Calculated properties

We ran r2SCAN on a Si dangling bond (backed by three O) with added H near the interface of SiO2 on the polar faces of 4H-SiC (4.6 Å into the amorphous SiO2 from interface 1, the Si face, (0001), of 4H-SiC against SiO2) (remark: one site in one model; a lower structure may be missing; the same calculation in HSE06 missed its lab check) and found that its binding energy (positive if bound) relative to interstitial H 4.1 Å into the amorphous SiO2 (Fermi level at the VBM of 4H-SiC) is 0.40 eV, its binding energy (positive if bound) relative to interstitial H 4.1 Å into the amorphous SiO2 (Fermi level at mid-gap of 4H-SiC) is 3.00 eV and its binding energy (positive if bound) relative to interstitial H 4.1 Å into the amorphous SiO2 (Fermi level at the CBM of 4H-SiC) is 3.07 eV.